Simulation summary

At the DFT-PBEsol level, Ge$_{2}$Sn$_{4}$S$_{3}$Se$_{3}$ (space group P2/m) shows a ⟨d$_{NN}$⟩ (Ge site, 6-fold coordination) of 2.772 Å.
At the rev-vdW-DF2 level, GeWSe$_{4}$ (space group P2/m) shows a ⟨d$_{NN}$⟩ (Ge site, 6-fold coordination) of 2.651 Å.
At the DFT (LDA) level, ZrGe$_{3}$O$_{8}$ (space group P2/m) shows a ⟨d$_{NN}$⟩ (Ge site, 6-fold coordination) of 1.901 Å.
At the rev-vdW-DF2 level, GeSnCl4 (space group C2/m) shows a ⟨d$_{NN}$⟩ (Ge site, 6-fold coordination) of 2.708 Å.
At the DFT-PBEsol level, Ge4SSe2Te (space group Cm) shows a ⟨d$_{NN}$⟩ (Ge site, 6-fold coordination) of 2.830 Å.
According to DFT-PBE, Pb4GeSe3Te2 (space group Cm) has a ⟨d$_{NN}$⟩ (Ge site, 6-fold coordination) of 3.029 Å.
According to DFT-PBEsol, ZnGeO$_{3}$ (zinc metagermanate) (space group C2/m) has a ⟨d$_{NN}$⟩ (Ge site, 6-fold coordination) of 1.918 Å.
According to DFT-PBEsol, ordered GeS$_{1.25}$Se$_{0.75}$ (space group Cm) has a ⟨d$_{NN}$⟩ (Ge site, 6-fold coordination) of 2.470 Å.